DFT results

- Y2MgSnO6 (R3): HSE computed least direct gap 5.55 eV, computed band gap with spin-orbit coupling 5.43 eV, computed least direct gap with spin-orbit coupling 5.55 eV
- Mg2UMoO6 (R3): HSE computed least direct gap 2.61 eV
- AsTeCl (P3m1): HSE computed least direct gap 1.68 eV, computed band gap with spin-orbit coupling 1.44 eV, computed least direct gap with spin-orbit coupling 1.55 eV
- Rb3Nd2AcS6 (C2/m): HSE (remark: 4f levels left out) computed least direct gap 3.56 eV